Calculated properties

clean (110)-oriented InP surface, reaction PH2C(CH3)3(g) → PHC(CH3)3* + H* (dissociative adsorption; PHC(CH3)3 goes to the In atom and H to the P atom) at two top atoms that face each other across a trough (bare In and bare P), 1.47 nm² surface cell | r2SCAN+rVV10 (remark: charges from the smooth valence density) | Bader charge of the reacting In atom at the transition state: 0.88 e | Bader charge of the reacting H atom at the transition state: 0.01 e